PBEsol gives Pt2PbSrBa2O6 (Cm) (-0.8% (010) biaxial strain) a theoretical bandgap energy of 0.29 eV.
B1WC predicts that Na2In2TeSe3 (C2) has a theoretical bandgap energy of 2.26 eV.
r²SCAN gives Ru2Pt3Ag (P4/mmm) (on the lattice of Ru2Ni3Ag) a theoretical bandgap energy of 0.00 eV.
HISS gives PZT 50/50 (Pb2ZrTiO6) (Cm) (-3% (010) biaxial strain) a theoretical bandgap energy of 3.94 eV.
HSE06 predicts that AlB2PAs2 (Imm2) (+3.6% axial strain along [010] at fixed cross-section) has a theoretical bandgap energy of 1.27 eV.
PBEsol+D3 gives Sr2PbO4-type cadmium stannate (sheared by +3.6% between the [001] and [010] axes) a theoretical bandgap energy of 0.37 eV.
N12-SX gives In5N2P3 (R3m) a theoretical bandgap energy of 0.00 eV.
r²SCAN gives Al2CuRh3 (P4/mmm) a theoretical bandgap energy of 0.00 eV.
HSE06 predicts that Pb2Hg3Se5 (R3m) has a theoretical bandgap energy of 0.59 eV.
PBEsol+DMFT predicts that Ga2CuPdCa (I-4m2) has a theoretical bandgap energy of 0.00 eV.
HISS gives GaNi6Ta (P-6m2) a theoretical bandgap energy of 0.00 eV.
r²SCAN predicts that Hg4ZnMgSe4Te2 (Cm) (under 2 GPa pressure) has a theoretical bandgap energy of 0.35 eV.